* trigonal Y<sub>2</sub>Ni<sub>12</sub>P<sub>7</sub> (space group P-3): r²SCAN spectral width of the hyperbolic regime 0.00 eV, interband ε<sub>2</sub> averaged over 800–2500 nm 37
* VRh6Pt (space group P4/mmm): r²SCAN spectral width of the hyperbolic regime 0.00 eV, interband ε<sub>2</sub> averaged over 800–2500 nm 88
* CuSb (space group P63/mmc): r²SCAN spectral width of the hyperbolic regime 0.00 eV, interband ε<sub>2</sub> averaged over 800–2500 nm 47
* Ba2Rh3Ge (space group R-3m): r²SCAN spectral width of the hyperbolic regime 0.00 eV, interband ε<sub>2</sub> averaged over 800–2500 nm 27
* orthorhombic Mg<sub>6</sub>Cu<sub>2</sub>Zn (space group Immm): r²SCAN spectral width of the hyperbolic regime 0.00 eV, interband ε<sub>2</sub> averaged over 800–2500 nm 77
* La6ON5 (space group C2/m): r²SCAN spectral width of the hyperbolic regime 0.00 eV, interband ε<sub>2</sub> averaged over 800–2500 nm 0.19
* monoclinic InGaBi (space group P2<sub>1</sub>/m): r2SCAN+rVV10 spectral width of the hyperbolic regime 0.00 eV, interband ε<sub>2</sub> averaged over 800–2500 nm 78
* monoclinic Y<sub>3</sub>Ag<sub>2</sub>Ga<sub>4</sub> (space group C2/m): r²SCAN spectral width of the hyperbolic regime 0.00 eV, interband ε<sub>2</sub> averaged over 800–2500 nm 30
* monoclinic Sc<sub>4</sub>Ni<sub>2</sub>Zn<sub>5</sub> (space group P2/m): r²SCAN spectral width of the hyperbolic regime 0.00 eV, interband ε<sub>2</sub> averaged over 800–2500 nm 45
* rhombohedral Mg<sub>2</sub>AgZn<sub>3</sub> (space group R-3m): r²SCAN spectral width of the hyperbolic regime 0.00 eV, interband ε<sub>2</sub> averaged over 800–2500 nm 51
* monoclinic Zn<sub>3</sub>Ga<sub>7</sub> (space group C2/m): r²SCAN spectral width of the hyperbolic regime 0.00 eV, interband ε<sub>2</sub> averaged over 800–2500 nm 60
* Zr2Ni7 (space group C2/m): r²SCAN spectral width of the hyperbolic regime 0.00 eV, interband ε<sub>2</sub> averaged over 800–2500 nm 53
* hexagonal NaPd<sub>6</sub>Si<sub>4</sub> (space group P-6m2): r²SCAN spectral width of the hyperbolic regime 0.00 eV, interband ε<sub>2</sub> averaged over 800–2500 nm 41
* La2Pd3PtAl4 (space group P-4m2): r²SCAN spectral width of the hyperbolic regime 0.00 eV, interband ε<sub>2</sub> averaged over 800–2500 nm 38
* Ta5Nb2W (space group Pbam): r²SCAN spectral width of the hyperbolic regime 0.00 eV, interband ε<sub>2</sub> averaged over 800–2500 nm 60
* tetragonal Sr<sub>2</sub>PtZn<sub>4</sub>Ga<sub>3</sub> (space group P-4m2): r²SCAN spectral width of the hyperbolic regime 0.00 eV, interband ε<sub>2</sub> averaged over 800–2500 nm 39